Calculated properties

Within r²SCAN, a Zn atom (bonded to 4 O; 2.09 Å from the defect) at an O vacancy (charge +2; the missing O was bonded to 1 Ga and 2 Zn; nearest metals Zn at 2.1 Å, Zn at 2.3 Å, Ga at 2.9 Å, Zn at 3.1 Å and Zn at 3.2 Å) in amorphous In-Ga-Zn-O (In:Ga:Zn = 1:1:4) (remark: not checked against measurements; a learned potential made the glass; without the cell's charged background, about 0.2 eV higher per unit of positive charge; with the core hole its sign may differ) is found to have a Zn 1s XPS binding energy shift (initial-state approximation) referenced to the mean of all Zn sites in the defect-free film of 0.35 eV and a Zn 1s binding energy shift in the initial-state approximation, relative to the same atom without the defect of 0.43 eV.
Within r²SCAN, a Zn atom (bonded to 4 O; 2.70 Å from the defect) at interstitial H (charge -1; as a hydroxyl; nearest metals Ga at 2.4 Å, Ga at 2.7 Å, Ga at 2.7 Å, Zn at 2.7 Å and Zn at 2.7 Å) in amorphous In-Ga-Zn-O (In:Ga:Zn = 1:3:2) (remark: not checked against measurements; a learned potential made the glass; metals trap two of the electrons, and in HSE06 such forms are almost never as stable as charge +1; includes a lasting rearrangement of the glass; without the cell's charged background, about 0.2 eV higher per unit of positive charge; with the core hole its sign may differ) is found to have a Zn 1s XPS binding energy shift (initial-state approximation) referenced to the mean of all Zn sites in the defect-free film of -0.33 eV and a Zn 1s binding energy shift in the initial-state approximation, relative to the same atom without the defect of 0.08 eV.
A Zn atom (bonded to 4 O and 1 H; to 4 O without the defect; 1.77 Å from the defect) at an O vacancy holding two H (charge 0; as two H on metals; the missing O was bonded to 4 Zn; nearest metals Zn at 2.0 Å, Zn at 2.1 Å, Zn at 2.4 Å, Zn at 2.8 Å and Zn at 2.9 Å) in amorphous Ga-Zn-O with Ga:Zn = 1:5 was studied in r²SCAN (remark: not checked against measurements; a learned potential made the glass; includes a lasting rearrangement of the glass; with the core hole its sign may differ), where its Zn 1s XPS binding energy shift (initial-state approximation) referenced to the mean of all Zn sites in the defect-free film equals 0.28 eV and its Zn 1s binding energy shift in the initial-state approximation, relative to the same atom without the defect equals -0.27 eV.
A Zn atom (neighbours O at 2.07, 2.10, 2.10 and 2.27 Å; H at 1.66 Å; nearest metal Ga at 3.04 Å; 1.66 Å from the defect) at interstitial H (charge -1; as H on metal; nearest metals Zn at 1.7 Å, Zn at 1.7 Å, Ga at 3.1 Å, Ga at 3.2 Å and Ga at 3.4 Å) in amorphous Ga-Zn-O with Ga:Zn = 1:1 was studied in r²SCAN (remark: not checked against measurements; a learned potential made the glass; usually not the lowest form at this charge; without the cell's charged background, about 0.2 eV higher per unit of positive charge; with the core hole its sign may differ), where its Zn 1s XPS binding energy shift (initial-state approximation) referenced to the mean of all Zn sites in the defect-free film equals -0.14 eV and its Zn 1s binding energy shift in the initial-state approximation, relative to the same atom without the defect equals -0.40 eV.
Within r²SCAN, a Zn atom (bonded to 3 O; to 4 O without the defect; 1.52 Å from the defect) at an O vacancy (charge 0; the missing O was bonded to 1 In, 1 Ga and 1 Zn; nearest metals Zn at 1.5 Å, In at 1.6 Å, Ga at 2.6 Å, Ga at 3.3 Å and In at 3.7 Å) in a-InGaZnO4 (cooling rate 3 K/ps) (remark: not checked against measurements; a learned potential made the glass; with the core hole its sign may differ) is found to have a Zn 1s XPS binding energy shift (initial-state approximation) referenced to the mean of all Zn sites in the defect-free film of 0.66 eV and a Zn 1s binding energy shift in the initial-state approximation, relative to the same atom without the defect of 0.58 eV.
A Zn atom (bonded to 4 O; 3.42 Å from the defect) at interstitial H (charge -1; as H on metal; nearest metals Zn at 1.7 Å, In at 1.9 Å, In at 2.8 Å, Zn at 2.8 Å and Zn at 2.9 Å) in amorphous In-Zn-O with In:Zn = 1:5 was studied in r²SCAN (remark: not checked against measurements; a learned potential made the glass; usually not the lowest form at this charge; without the cell's charged background, about 0.2 eV higher per unit of positive charge; with the core hole its sign may differ), where its Zn 1s XPS binding energy shift (initial-state approximation) referenced to the mean of all Zn sites in the defect-free film equals -0.41 eV and its Zn 1s binding energy shift in the initial-state approximation, relative to the same atom without the defect equals 0.00 eV.
A Zn atom (bonded to 4 O; 2.33 Å from the defect) at interstitial H (charge -1; as a hydroxyl; nearest metals In at 2.2 Å, Zn at 2.3 Å, Zn at 2.3 Å, Zn at 2.5 Å and Zn at 2.8 Å) in amorphous In-Zn-O with In:Zn = 1:1 was studied in r²SCAN (remark: not checked against measurements; a learned potential made the glass; it may ionize in a larger cell; metals trap two of the electrons, and in HSE06 such forms are almost never as stable as charge +1; without the cell's charged background, about 0.2 eV higher per unit of positive charge; with the core hole its sign may differ), where its Zn 1s XPS binding energy shift (initial-state approximation) referenced to the mean of all Zn sites in the defect-free film equals 0.31 eV and its Zn 1s binding energy shift in the initial-state approximation, relative to the same atom without the defect equals -0.09 eV.
Within r²SCAN, a Zn atom (bonded to 4 O; 2.53 Å from the defect) at interstitial H (charge +1; as a hydroxyl; nearest metals Zn at 2.3 Å, Zn at 2.4 Å, Ga at 2.5 Å, Zn at 2.5 Å and Zn at 2.5 Å) in amorphous Ga-Zn oxide (Ga:Zn = 1:2) (remark: not checked against measurements; a learned potential made the glass; without the cell's charged background, about 0.2 eV higher per unit of positive charge; with the core hole its sign may differ) is found to have a Zn 1s XPS binding energy shift (initial-state approximation) referenced to the mean of all Zn sites in the defect-free film of 0.70 eV and a Zn 1s binding energy shift in the initial-state approximation, relative to the same atom without the defect of 0.36 eV.
Within r²SCAN, a Zn atom (bonded to 5 O; to 4 O without the defect; 3.82 Å from the defect) at an O vacancy (charge +2; the missing O was bonded to 1 In and 2 Zn; nearest metals Zn at 2.0 Å, Zn at 2.4 Å, In at 2.7 Å, Ga at 3.1 Å and Ga at 3.5 Å) in amorphous In-Ga-Zn-O (In:Ga:Zn = 1:1:2) (remark: not checked against measurements; a learned potential made the glass; without the cell's charged background, about 0.2 eV higher per unit of positive charge; with the core hole its sign may differ) is found to have a Zn 1s XPS binding energy shift (initial-state approximation) referenced to the mean of all Zn sites in the defect-free film of -0.20 eV and a Zn 1s binding energy shift in the initial-state approximation, relative to the same atom without the defect of -0.43 eV.
Within r²SCAN, a Zn atom (neighbours O at 1.93, 1.95, 2.00 and 2.02 Å; nearest metal Ga at 3.14 Å) in amorphous In-Ga-Zn oxide (In:Ga:Zn = 3:2:1) (defect-free, quenched sample 7) (remark: not checked against measurements; a learned potential made the glass) is found to have a Zn 1s XPS binding energy shift (initial-state approximation) referenced to the mean of all Zn sites in the defect-free film of 0.29 eV.